Simulation summary

Zr4ScSe8 [R-3m, no. 166] | r²SCAN | mean Bader charge (Sc) 1.73 e | mean Bader charge (Zr) 1.89 e | mean Bader charge (Se) -1.16 e
InSmBa2Se5 [Cmc21, no. 36] | r2SCAN+rVV10 | mean Bader charge (Ba) 1.46 e | mean Bader charge (Sm) 1.86 e | mean Bader charge (In) 1.09 e | mean Bader charge (Se) -1.17 e